[PBEsol] In₂Ga₂P₃Sb (R3m): Debye temperature from elastic wave velocities = 300.3 K
[PBEsol] Cu2ZnSnSe3Te (Cm): Debye temperature from elastic wave velocities = 235.4 K
[r2SCAN] Lu3GeSe2 (Immm): Debye temperature from elastic wave velocities = 286.0 K
[PBEsol] Th₄N₄I₃Br (I4mm): Debye temperature from elastic wave velocities = 190.4 K
[PBEsol] Sc₂AlN₃ (C2/m): Debye temperature from elastic wave velocities = 934.0 K
[r2SCAN] In₂AsSb (Pmm2): Debye temperature from elastic wave velocities = 222.3 K
[PBEsol] lutetium oxyfluoride (LuOF) (Pnma): Debye temperature from elastic wave velocities = 354.1 K
[r2SCAN] RuSbAs (P21/c): Debye temperature from elastic wave velocities = 285.4 K